{"compound": "HF-modified (0.7 nm⁻²) reconstructed a-SiO2 surface with free OH", "system": "recoil ejection of F from the surface, 1.45 nm² slab at 0 K, outermost F launched along the outward normal, 1 bond to substrate Si", "method": "r2SCAN molecular dynamics", "remark": "not checked against measurements; a learned potential made the glass; from the kinematics of one elastic head-on hit from behind, so not a sputtering threshold", "minimum He ion energy to give the threshold recoil [eV]": 14.4, "minimum Ne ion energy to give the threshold recoil [eV]": 8.29, "minimum Ar ion energy to give the threshold recoil [eV]": 9.48, "minimum Kr ion energy to give the threshold recoil [eV]": 13.7, "minimum Xe ion energy to give the threshold recoil [eV]": 18.7, "minimum electron energy to give the threshold recoil [keV]": 67.3}
{"compound": "Pt_1 on clean MgO(100)", "method": "PBEsol", "remark": "the same calculation in r2SCAN+rVV10 missed its lab check on metal adatoms", "adsorption energy from the free atom (negative if bound) [eV]": -2.886}